{"compound": "gaseous Co(CO)(NO)(PH3)", "system": "name: carbonyl(nitrosyl)(phosphine)cobalt", "method": "B2GP-PLYP-D3(BJ)//ωB97X-D3(BJ)", "remark": "not checked against measurements", "ionization energy (adiabatic) [eV]": 6.68, "EA_v [eV]": 0.44, "EA (adiabatic) [eV]": 0.96, "negative-ion vertical detachment energy [eV]": 1.17}
{"compound": "amorphous Ga-Zn-O with Ga:Zn = 2:1", "system": "O atom (bonded to 2 Ga and 1 Zn; 3.26 Å from the defect) at an O vacancy holding one H (charge +1; as H on metal; the missing O was bonded to 3 Ga; nearest metals Ga at 1.8 Å, Ga at 2.0 Å, Ga at 2.3 Å, Zn at 3.2 Å and Ga at 3.3 Å)", "method": "DFT (r2SCAN)", "remark": "such values missed their lab check; a learned potential made the glass", "¹⁷O quadrupole coupling constant (C_Q) [MHz]": 6.20, "quadrupolar asymmetry": 0.63}
{"compound": "(101) surface of α-cristobalite SiO2 with a single-silanol density of 4.9 nm⁻²", "system": "etch step (*O)3ZrF + H2O(g) → (*O)2ZrF(OH)···*OH (H2O adding across the Zr-O back bond; Zr in place of the reacting Si atom), computational cell spanning 1.63 nm² in the surface plane", "method": "transition-state theory on r2SCAN+rVV10", "remark": "this method missed its lab check on barriers", "log10 of the elementary-step rate per free surface site in s⁻¹ from the gas at p = 1 Torr and T = 600 °C": 4.0, "log10 of the rate constant in s⁻¹ for reaction from the adsorbed state at 25 °C": 1.0, "log10 of the rate constant in s⁻¹ for reaction from the adsorbed state at 250 °C": 6.1, "log10 of the rate constant in s⁻¹ for reaction from the adsorbed state at 600 °C": 8.9}
{"compound": "a-Al2O3 between two TaN(001) contacts (4.8 extra O/nm²)", "system": "Al atom (bonded to 4 O at 1.85 to 1.99 Å; 1.6 Å from the defect's centre; 3.1 Å into the amorphous Al2O3 from the electrode's outer plane) at an O vacancy (2.0 Å into the amorphous Al2O3 from the electrode's outer plane) in a stack", "method": "DFT (r2SCAN)", "remark": "one small model of the interface; the stack has a lower, rebuilt form; a lower structure may be missing", "net atomic charge of Al from Bader analysis of the ground state [e]": 1.99, "change in the atom's electron count on creating its core hole, for bands within about 1 eV of the Fermi level": -0.13}
{"compound": "interstitial Sn inside the layer in free-standing monolayer 1T-SnSe2", "method": "rev-vdW-DF2", "remark": "a shallow level, mostly set by the cell's size; depends on the cell's size; the same atoms are lower as another defect; such values missed their lab check", "E(+/2+) - E_VBM [eV]": -0.16, "E_CBM - E(+/2+) [eV]": 0.87, "position of the +2/+1 defect transition level relative to E_vac [eV]": -6.33}
{"compound": "β-Si3N4(0001) with 6.0 × 10¹⁴ NH2/cm² and 6.0 × 10¹⁴ NH/cm²", "system": "etch step (*N)2(*NH)Si(OCH3) + H2O(g) → (*N)2Si(OCH3)(OH)···*NH2 (H2O adding across the Si-N back bond (to *NH)), computational cell spanning 1.50 nm² in the surface plane", "method": "RPBE//r2SCAN+rVV10", "remark": "not checked against measurements", "binding energy of the reactant to the surface (negative if bound) [eV]": -0.13, "ΔE (separated reactants → product) [eV]": 1.56}
{"compound": "an isolated pair of neutral As and Sn atoms", "system": "lowest electronic state found, head-on collision, by centre-of-mass energy", "method": "scalar-relativistic r2SCAN", "remark": "not checked against measurements", "turning-point distance for a collision energy of 1 eV [Å]": 1.866, "turning-point distance for a collision energy of 3 eV [Å]": 1.786, "turning-point distance for a collision energy of 10 eV [Å]": 1.620, "turning-point distance for a collision energy of 30 eV [Å]": 1.401, "turning-point distance for a collision energy of 100 eV [Å]": 1.130, "turning-point distance for a collision energy of 300 eV [Å]": 0.899}
{"compound": "non-crystalline In–Ga–Zn oxide with [In]:[Ga]:[Zn] = 1:1:2", "system": "Zn atom (bonded to 4 O; 3.94 Å from the defect) at interstitial H (charge +1; as a hydroxyl; nearest metals Zn at 2.3 Å, Zn at 2.5 Å, Ga at 2.5 Å, In at 2.9 Å and Ga at 3.0 Å)", "method": "DFT (r2SCAN)", "remark": "not checked against measurements; a learned potential made the glass; without the cell's charged background, about 0.2 eV higher per unit of positive charge; with the core hole its sign may differ", "initial-state chemical shift of the Zn 1s binding energy from its mean in the defect-free film [eV]": -0.19, "initial-state Zn 1s core-level shift (CLS) from the same atom's binding energy in the pristine structure [eV]": -0.07}
{"compound": "amorphous In-Ga-Zn oxide (In:Ga:Zn = 2:1:1)", "system": "O atom (neighbours In at 2.11 Å (which has 5 O), In at 2.12 Å (6 O), In at 2.21 Å (5 O), In at 2.32 Å (6 O)), defect-free, quenched sample 4, 1 eV broadening, energy scale calibrated to ZnO's measured peak", "method": "LAK with a full core hole on r2SCAN geometries", "remark": "such values missed their lab check; a learned potential made the glass", "oxygen K-edge XAS onset (0.25 Mb cross-section threshold) [eV]": 531.51, "absorption-weighted mean photon energy ⟨E⟩ at the O K edge from 528 to 548 eV [eV]": 538.14, "O K-edge NEXAFS peak position (1st of 2) [eV]": 533.0, "O K-edge absorption peak energy (2nd of 2 peaks) [eV]": 540.2}
{"compound": "layered hexagonal (held flat) GaN with Si on 6.25% of the cation sites and compensating vacancies on 2.08% of the cation sites", "system": "stress-free, one quasi-random Ga44Si3N48 cell", "method": "r2SCAN+rVV10", "average Bader charge per Ga atom [e]": 1.71, "average Bader charge per Si atom [e]": 3.14, "average Bader charge per N atom [e]": -1.76}
{"compound": "polar orthorhombic Hf0.5Zr0.5O2 whose cation sites are 6.25% Al and 6.25% Y, with 3.12% of the O sites vacant to compensate", "system": "0 GPa, one Hf14Zr14Al2Y2O62 quasirandom supercell, lowest of the unconstrained ferroelectric switching paths found, 32 formula units", "method": "r2SCAN+rVV10", "remark": "not checked against measurements", "ferroelectric switching barrier [meV per formula unit]": 50.0}
{"compound": "MAX-phase Ti2AlN", "method": "r2SCAN + Boltzmann transport", "remark": "this method missed its lab check", "ρ_a(373 K), phonon-limited [μΩ·cm]": 21.7, "electron-phonon resistivity at 373 K along [001] [μΩ·cm]": 32.5, "phonon-limited electrical resistivity at 373 K, averaged over directions [μΩ·cm]": 24.4}